First-principles data

[PBEsol] PtTe5 (P2/m), (100) surface, 5.1 Å film: density of states within about 0.2 eV of the Fermi level = 0.428 states/eV per atom
[PBEsol] Au2SnSb (R-3m): density of states within about 0.2 eV of the Fermi level = 0.463 states/eV per atom, mean Fermi velocity = 10.17 10⁵ m/s, shear modulus (Hill average) = 16.69 GPa, Young's modulus (Hill average) = 47.18 GPa, elastic constant C11 = 119.5 GPa, elastic constant C12 = 69.50 GPa